First-principles data

rev-vdW-DF2 run on Si2H6 adsorbed on Ru/Si-terminated CsCl-type RuSi(110) precovered with 6.2 CO per nm², cell cross-section 0.97 nm^2 (remark: an adsorbate has partly split; an adsorbed state may be short-lived; it may split as it lands) finished: smallest bond length between Si of the adsorbate and Ru of the surface = 2.45 angstrom, minimum Si-Si bond length between adsorbate and surface = 2.63 angstrom, smallest bond length between H of the adsorbate and Ru of the surface = 1.70 angstrom, maximum Si-H bond length within the adsorbate = 1.74 angstrom, adsorbate Si–Si bond length = 2.68 angstrom
rev-vdW-DF2 run on SiH₄(ad) on a Ru(101̄5) slab preloaded with 1.8 acac ligands per nm², 1.69 nm² cell, acac: acetylacetonate (remark: an adsorbed state may be short-lived; it may split as it lands) finished: smallest bond length between Si of the adsorbate and Ru of the surface = 2.37 angstrom, smallest bond length between H of the adsorbate and Ru of the surface = 1.69 angstrom, maximum Si-H bond length within the adsorbate = 1.86 angstrom